Computed values

| formula | space group | case | functional | remark | electron affinity [eV] |
|---|---|---|---|---|---|
| (112̄0)-oriented In₂S₃ surface | R3̄ | 6.5 Å slab | hybrid DFT (HSE06) | - | 4.22 |
| (112̄0)-oriented ordered AlP₀.₅As₀.₅ surface | R3m | 9.9 Å slab | DFT (PBE) | - | 4.58 |
| (010)-oriented ordered Al₀.₇₅In₀.₂₅N surface | Cm | 6.4 Å slab | DFT (r2SCAN) | - | 3.56 |
| (010)-oriented ordered Si₀.₅Ge₀.₅O₂ surface | Cmmm | 6.2 Å slab | DFT (PBE) | - | 5.66 |
| (010)-oriented ordered Hf₀.₅Zr₀.₅O₂ surface | P2₁/m | 7.1 Å slab | LAK | - | 2.08 |
| CsAgCl2 | Cmcm | (001) surface, 11.6 Å film | DFT (PBE) | - | 2.76 |
| Li4NCl | R-3m | (11-20) surface, 7.2 Å film | DFT (r2SCAN) | - | 1.72 |
| (112̄0)-oriented Mg₃O₂Se surface | P3̄m1 | 9.9 Å slab | HSEsol | - | 3.74 |
| (100)-oriented ordered SrHf₀.₅Ti₀.₅O₃ surface | I4/m | 8.4 Å slab | DFT (PBE) | - | 3.19 |
| (112̄0)-oriented ordered Sc₀.₂₅In₀.₂₅Al₀.₅N surface | P3m1 | 6.6 Å slab | B3LYP | - | 2.68 |
| TiZrHfSe₆ | R3 | atomically thin sheet, 1-layer-thick film | PBE+D3(BJ) | - | 5.23 |
| ScSbSe₂Te | R3m | atomically thin sheet, 1-layer-thick film | PBE+D3(BJ) | doubtful | 3.99 |